Simulation summary

formula  symmetry  system  method  remark  result
trigonal Hf₂S₁₀VZr₂  P3m1  point defect Br_{S} (site 2 of 10), site fraction 1/30  r2SCAN+D3(BJ)  doubtful: the moment doesn't fit the electron count, so bands are partly filled on this k-mesh  net magnetic moment of the simulation cell (spin only) 2.809 Bohr magnetons; largest atomic spin magnetic moment 1.315 Bohr magnetons
beta-Al₂O₅Ti  -  point defect Sn_{Ti}, site fraction 1/6  r2SCAN  -  substitution energy 5.03 eV
Sr3CaAl8  Cm  neutral Al vacancy (site 2 of 4), 36-atom cell, from the pure elements  r2SCAN  -  E_form 1.22 eV
tetragonal Al₂WZn(100) slab  I4̄m2  slab thickness = 3.7 Å  HSEsol  doubtful: it includes the strain energy of another functional's geometry  surface formation energy 2.43 J/m^2
tetragonal PdY₃Zn₂  P4/mmm  neutral point defect V_{Pd}, 24 atoms/cell  r2SCAN  -  avg. 1NN radial relaxation around the defect (+ outward, − inward) 0.003 Å; maximum displacement of a host atom from its unrelaxed position 0.013 Å
CaPb2Te3  P-3m1  (10-10) surface, 11.8 Å film  LDA  doubtful: it includes the strain energy of another functional's geometry  surface formation energy 0.57 J/m^2
monoclinic Ta₄W₃(010) slab  Cm  slab thickness = 6.4 Å  HSE06  doubtful: it includes the strain energy of another functional's geometry  surface formation energy 3.65 J/m^2
rhombohedral AsCdCs₂K₂P  R3m  -  r2SCAN  -  transverse sound velocity v_t of the polycrystalline aggregate 1.382 km s⁻¹; Debye temperature from elastic constants 132.1 K
tetragonal Si₄Ta₃  I4/mmm  -  r2SCAN  -  unit-cell edge length a 3.319 Å; lattice parameter c 19.27 Å; crystal density 10.25 g cm⁻³; average nearest-neighbor distance 2.698 Å; avg. distance from Ta to its 10 NNs 2.742 Å
orthorhombic HgPbTe₄Zn₂  Pmm2  neutral point defect Hg_{Pb}, pure-element reservoirs, 32-atom supercell  SevenNet-l3i5+D3(BJ) (machine-learned potential)  -  E_form -0.06 eV
tetragonal BaCuMg(100) slab  P4/nmm  slab thickness = 6.5 Å  LDA  doubtful: it includes the strain energy of another functional's geometry  surface formation energy 0.75 J/m^2
monoclinic O₈Sr₂Zr₃(110) slab  C2/m  slab thickness = 16.9 Å  HSE06  -  calculated lowest direct band-gap energy E_dir 5.396 eV